Simulation summary

formula	case	theory	shortest Y–Cl interatomic distance [Å]	Y–N separation [Å]
gaseous YCl3(NCMe)⁻	doublet, rearranged, anion of: (acetonitrile)trichloroyttrium	ωB97X-D3(BJ)	2.526	2.320